{"compound": "reaction Ru(CH2CHCHCH2)(PhEt)* + O* → Ru(CH2CHCHCH2)* + cyclo[C(CH2CH3)CH(O)CHCHCHCH]* on Ru(10-11)", "system": "PhEt: ethylbenzene", "method": "rev-vdW-DF2", "remark": "a lower path, on which other bonds change too, may exist; further bonds break past the saddle", "transition-state Ru–C bond length for the bond being broken [Å]": 5.00, "length of the forming C-O bond in the transition state [Å]": 1.79, "abs(ν_imag) at the TS, rigid slab [cm⁻¹]": 486, "Bader charge on the adsorbate in the transition state (net) [e]": -0.98, "zero-point energy contribution to the forward activation barrier [eV]": -0.03}
{"compound": "gaseous IrF2", "system": "name: iridium difluoride", "method": "B2GP-PLYP-D3(BJ)//ωB97X-D3(BJ)", "remark": "the doublet is spin-contaminated, so the true gap may differ much", "E_elec(S = 1/2) − E_elec(S = 3/2) [eV]": 0.36}